| Compound | Space group | System | Method | Remark | Result |
|---|---|---|---|---|---|
| NbSn3Se8 | P-6m2 | under uniaxial strain of -1.2% in the [11-20] direction | PBE+D3(BJ) | - | DOS near EF (about ±0.4 eV) 0.503 states/eV per atom; elastic strain energy 0.991 meV/atom; uniaxial stress σ (positive in tension) -1.115 GPa |
| Y2Ag2Mn3O10 | I4/mmm | - | PBE+U | - | cell length a 3.741 Å; c 28.40 Å |
| Sn4SSeTe2 | P2/m | - | PBE | - | modulus of rigidity (Hill average) 27.77 GPa; VRH-averaged elastic modulus E 69.15 GPa |
| Al4SbPAs2 | Pm | -0.75% uniaxial strain along [001] | PBEsol | - | longest As–X distance (X = first-shell neighbor) 2.499 Å |
| VWO5 | Pmc2_1 | - | PBEsol | - | calculated VBM–CBM gap 0.0 eV |
| YZnIn | Imma | +3% uniaxial strain along [010] | r2SCAN | - | DOS near EF (about ±0.2 eV) 0.663 states/eV per atom |
| SnSiO4 | I41md | +2.4% biaxial strain in the (001) plane | r2SCAN | - | orientationally averaged effective hole mass (harmonic average) 1.539 m0; elastic strain energy 11.30 meV/atom; average in-plane normal stress (+ tensile, − compressive) 7.579 GPa |
| TaAs | I41md | - | r2SCAN | - | mean atomic volume 17 A^3/atom |
| CsLaS2 | R-3m | +2% biaxial strain in the (0001) plane | PBE | without LO-TO splitting | maximum zone-center phonon frequency (no LO-TO splitting) 230 cm⁻¹ |
| defect chalcopyrite HgIn2Se4 | - | - | r2SCAN | - | orientationally averaged effective hole mass (harmonic average) 0.267 m0 |
| LaLuAl2O6 | I-42m | +2% biaxial strain parallel to (001) | MACE-MPA-0 (machine-learned potential) | - | mean atomic volume 11 A^3/atom |
| Sc5In2N7 | R-3m | - | PBE | - | orientationally averaged effective hole mass (harmonic average) 0.406 m0 |